formation of acac* and Si(CH$_3$)$_2$* from Si(CH$_3$)$_2$(OC(CH$_3$)(CHC(CH$_3$)(O)))* on the (0001) surface of ruthenium, acac: acetylacetonate by RPBE//rev-vdW-DF2 (remark: not checked against measurements) → reaction energy (each species adsorbed separately) -0.13 eV
CH$_3$CCHC(CH)O* dissociation to CH$_3$CCHC(C)O* + H* at the (321) surface of molybdenum by RPBE//rev-vdW-DF2 (remark: not checked against measurements) → reaction energy (each species adsorbed separately) -0.81 eV